Computed values

| Crystal | Symmetry | Functional | Result |
|---|---|---|---|
| ilmenite sodium antimonate | R$\bar{3}$ | PET-OMAD-S (machine-learned potential) | arithmetic mean of the Voigt and Reuss shear moduli 35.23 GPa; Young's modulus (Voigt–Reuss–Hill average) 91.37 GPa; elastic constant C$_{11}$ 196.8 GPa; elastic constant C$_{12}$ 89.73 GPa; elastic constant C$_{13}$ 25.51 GPa; elastic constant C$_{33}$ 85.40 GPa |
| trigonal Zn$_{6}$S$_{4}$SeTe | P3m1 | PBEsol | arithmetic mean of the Voigt and Reuss shear moduli 30.87 GPa; Young's modulus (Voigt–Reuss–Hill average) 80.63 GPa; elastic constant C$_{11}$ 113.5 GPa; elastic constant C$_{12}$ 51.05 GPa; elastic constant C$_{13}$ 40.65 GPa |